First-principles data

We ran DFT-PBEsol on tetragonal ZnMgO2 (P4/mmm) and found that its ρ_calc is 5.283 g/cm3, its mean NN distance is 2.119 Å, its average distance from Mg to its 6 nearest neighbors is 2.122 Å and its average distance from Zn to its 6 nearest neighbors is 2.122 Å.

When monoclinic HfTiO4 (hafnium titanate) (Pc) is calculated with DFT-PBE, the ρ_calc is 7.300 g/cm3, the mean NN distance is 1.919 Å, the cell parameter a is 4.972 Å, the lattice parameter b is 4.977 Å, the cell parameter along the c axis is 5.372 Å and the ∠(a, c) of the conventional cell is 96.48 deg. Experiment gives HfTiO4 (Pbcn) a density of 7.21 g/cm³.